Calculated properties

1. orthorhombic CaYCuTe$_{2}$Se [Cmcm]: r2SCAN+rVV10 main component V$_{zz}$ of the EFG tensor at Se 9.49 ×10²¹ V/m², EFG asymmetry parameter η at the Se site 0.87
2. cubic TiW$_{3}$ [Fm$\bar{3}$m]: r2SCAN Drude plasma frequency 7.45 eV, rms band velocity at the Fermi level 6.57 ×10⁵ m/s, λ × ρ$_{0}$ 6.38 ×10⁻¹⁶ Ω m²
3. tetragonal La$_{2}$AgSn$_{8}$ [P4/mmm]: r2SCAN ρλ figure of merit along the worst transport axis 16.3 ×10⁻¹⁶ Ω m²
4. hexagonal Ti$_{3}$Fe$_{2}$Sn$_{3}$ [P$\bar{6}$2m]: r2SCAN real relative permittivity (n² − k²) at 633 nm 0.20, imaginary permittivity ε″ at 633 nm 21
5. hexagonal RbHg$_{3}$F$_{9}$ [P6/mmm]: r2SCAN reflectivity for light of wavelength 450 nm 8 %, reflectivity for light of wavelength 550 nm 22 %, reflectivity for light of wavelength 633 nm 29 %, reflectivity for light of wavelength 650 nm 30 %
6. orthorhombic Ag$_{4}$Zn$_{8}$In [Pmm2]: r2SCAN width of the hyperbolic frequency range 0.00 eV, average imaginary part of the interband relative permittivity (800–2500 nm) 54
7. Cs2KRuF6 [Fm-3m], 99Ru Mössbauer spectrum: r2SCAN Ru Mössbauer isomer shift with respect to ruthenium metal -0.76 mm/s, Ru quadrupole coupling constant -1.86 mm/s, main component V$_{zz}$ of the EFG tensor at Ru -24.0 ×10²¹ V/m², EFG asymmetry parameter η at the Ru site 0.00
8. monoclinic Na$_{2}$U$_{3}$Se$_{8}$ [C2/m]: r2SCAN+rVV10 depth of the opposite-spin VBM below the overall VBM 0.80 eV, spin splitting between the conduction band edges 0.34 eV
9. CaPd4 [I4/m]: r2SCAN abs. cross section per particle volume (small sphere in water, 400–700 nm) 17 μm²/μm³, abs. cross section per particle volume (small sphere in water, 700–1350 nm) 4.8 μm²/μm³
10. tetragonal CrMn$_{2}$SbN [P4/mmm]: r2SCAN abs. cross section per particle volume (small sphere in water, 400–700 nm) 15 μm²/μm³, abs. cross section per particle volume (small sphere in water, 700–1350 nm) 5.5 μm²/μm³
11. orthorhombic BaCuMnS$_{3}$ [Cmcm]: r2SCAN D$_{calc}$ 4.73 g/cm³
12. monoclinic Ca$_{3}$Zn$_{4}$Ge$_{2}$ [C2/m]: r2SCAN elastic constant C$_{44}$ 49.5 GPa, elastic constant C$_{55}$ 31.1 GPa, elastic constant C$_{66}$ 48.8 GPa, elastic constant C$_{15}$ -24.0 GPa, elastic constant C$_{25}$ 2.3 GPa, elastic constant C$_{35}$ -19.6 GPa